With r2SCAN+rVV10, we obtain for RbZrP2Se7 [C2] an E_form of -0.69 eV per atom. With DFT (r2SCAN), we obtain for Ba2CaUO6 [C2/m] an E_form of -3.39 eV per atom. As measured, Ba2CaUO6 (perovskite type) has a formation enthalpy of -3295.8 kJ/mol (298.15 K, solution calorimetry). With r2SCAN+rVV10 shifted to the HSE06 gap, we obtain for C12H10Cl2N2 [P-1] a principal refractive index at 589 nm (21° from b) of 1.59, a RI at 589 nm (vibration direction 32° from a) of 1.89 and a refractive index (589 nm, 26° from c) of 2.25. Calculations on CsRbRu2S4 [Cm] with r2SCAN+rVV10 yield an energy above hull (E_hull) of 93 meV atom⁻¹, a cohesive energy Ec of 4.21 eV per atom and a density of 4.32 g cm⁻³. Calculations on Ni2Zn3Ge [Fd-3m] with DFT (r2SCAN) yield an E_form of -0.21 eV per atom. With r2SCAN+rVV10, we obtain for PbInCl3 [R-3] an electron effective mass mn* (density of states) of 2.3 m_e, a Nc at 300 K of 8.6e+19 cm⁻³, an energy distance from the lowest conduction band to the next of 0.30 eV, an effective mass (holes) of 3.6 m_e, a DOS effective mass m*_DOS (holes) of 4.4 m_e and a NV (300 K) of 2.3e+20 cm⁻³. With r2SCAN+U, we obtain for CdCo(AsO4)(OH) [Pnma] an electric field gradient Vzz at H of 3.43 ×10²¹ V/m², an EFG asymmetry parameter η at the H site of 0.01, an absolute value of the nuclear quadrupole coupling constant of hydrogen of 0.237 MHz, a highest zero-field quadrupole resonance frequency of the H nuclei of 0.178 MHz, an electric field gradient Vzz at As of 4.04 ×10²¹ V/m² and an EFG asymmetry parameter η at the As site of 0.47. Calculations on Ag4CoF7 [P-1] with r2SCAN+U yield an elastic stiffness C44 of 6.4 GPa, an elastic stiffness C55 of 9.6 GPa, an elastic stiffness C66 of 11.5 GPa, an elastic stiffness C14 of -1.2 GPa, an elastic stiffness C15 of 11.2 GPa and an elastic stiffness C16 of -0.7 GPa. With DFT (r2SCAN), we obtain for Y2InAlC [P4/mmm] an interband ε2 at 3 eV of 11 and an interband ε2 at 5 eV of 6.2. Calculations on SrCa4Se5 [C2/m] with r2SCAN+rVV10 yield an electric field gradient Vzz at Sr of 0.71 ×10²¹ V/m², an EFG asymmetry parameter η at the Sr site of 0.37, an absolute value of the nuclear quadrupole coupling constant of strontium of 5.21 MHz and a highest zero-field quadrupole resonance frequency of the Sr nuclei of 0.859 MHz. Calculations on Pd3Ge [Cmcm] with DFT (r2SCAN) yield a calculated energy gap of 0.00 eV. Calculations on Ni3Rh2Ga8 [Cmmm] with DFT (r2SCAN) yield a reflectivity at 450 nm of 43 %, a reflectivity at 550 nm of 50 %, a reflectivity at 633 nm of 60 % and a reflectivity at 650 nm of 63 %. With r2SCAN+rVV10 shifted to the HSE06 gap, we obtain for C16H20AuN4NaO4S6 [P-1] a refractive index (589 nm, 15° from c) of 1.67, a RI at 589 nm (vibration direction 16° from a) of 2.05 and a principal refractive index at 589 nm (24° from b) of 3.91. With r2SCAN+rVV10, we obtain for NaLiPaCl6 [P-31c] a Pa local moment of 0.93 μB. Calculations on Ba3LaTe4 [Cmmm] with r2SCAN+rVV10 yield an elastic stiffness C44 of 12.6 GPa, an elastic stiffness C55 of 44.2 GPa and an elastic stiffness C66 of 12.9 GPa. With DFT (r2SCAN), we obtain for ScTiAg4Al2 [P4/mmm] a reflectivity at 450 nm of 41 %, a reflectivity at 550 nm of 43 %, a reflectivity at 633 nm of 41 % and a reflectivity at 650 nm of 42 %.